compound & space group & theory & remark & heat of formation [eV per atom] & measured \\
\hline
Ti2AgAl & P4/mmm & LDA & doubtful: it includes the strain energy of another functional's geometry & -0.21 & - \\
KScTi2O6 & Amm2 & PBEsol & - & -2.98 & - \\
zirconium iodide ZrI4 & P2/c, no. 13 & SevenNet-0+D3(BJ) (machine-learned potential) & - & -1.28 & ZrI4 (phase not stated): formation enthalpy = -484.93 kJ/mol (298 K) \\
In4SSeTe2 & P3m1, no. 156 & PET-OMat-S+D3(BJ) (machine-learned potential) & - & -0.39 & - \\
cesium rubidium lead bromide CsRbPb2Br6 & P4/mmm, no. 123 & SevenNet-0 (machine-learned potential) & - & -1.39 & - \\
Mg3Pb3S4Se2 & Cm, no. 8 & PBEsol & - & -0.91 & - \\
stishovite (O2Si) & P42/mnm, no. 136 & r2SCAN & doubtful: it includes the strain energy of another functional's geometry & -2.91 & formation enthalpy = -874.4 kJ/mol (stishovite, 298 K) \\
rubidium zinc chloride Rb3ZnCl5 & I4/mcm, no. 140 & LDA & doubtful: it includes the strain energy of another functional's geometry & -2.03 & - \\
Al3AsB3N5 & Amm2, no. 38 & PBE & - & -0.30 & - \\
hexagonal InN & - & r2SCAN & doubtful: it includes the strain energy of another functional's geometry & -0.09 & formation enthalpy = -19.3 kJ/mol, or -0.1 eV/atom (wurtzite) \\
palladium platinum silicide Pd4Pt2Si3 & Amm2, no. 38 & r2SCAN+rVV10 & - & -0.73 & - \\
STaTe & P-6m2, no. 187 & optB88-vdW & doubtful: it includes the strain energy of another functional's geometry & -0.68 & - \\